Calculated properties

tetragonal LaGa₃Al(100) surface [I4mm], 11.2 Å film; DFT (r2SCAN); surface energy: 0.69 J/m2
tetragonal HfNbPd(100) surface [P4/nmm], 8.5 Å film; DFT (PBEsol); surface energy: 2.37 J/m2
orthorhombic Ca₄AuSnN₂(010) surface [Amm2], 5.2 Å film; r²SCAN+SOC (remark: doubtful: it includes the strain energy of another functional's geometry); surface energy: 1.17 J/m2
tetragonal BaAgSF(100) surface [P4/nmm], 4.2 Å film; AM05 (remark: doubtful: it includes the strain energy of another functional's geometry); surface energy: 0.59 J/m2
monoclinic lutetium pyrogermanate(110) surface [C2/m], 16.1 Å film; DFT (r2SCAN); surface energy: 1.08 J/m2
tetragonal FePt₄Zn(110) surface [P4/mmm], 5.8 Å film; hybrid DFT (HSE06) (remark: doubtful: it includes the strain energy of another functional's geometry); surface energy: 1.94 J/m2
β-BiFeO3 [Pnma], (001) surface, 8.1 Å film; DFT-LDA (remark: not the ground state; doubtful: it includes the strain energy of another functional's geometry); surface energy: 1.39 J/m2
AlB2-type chromium diboride(112̄0) surface [P6/mmm], 4.4 Å film; r²SCAN+rVV10 (remark: doubtful: it includes the strain energy of another functional's geometry); surface energy: 3.18 J/m2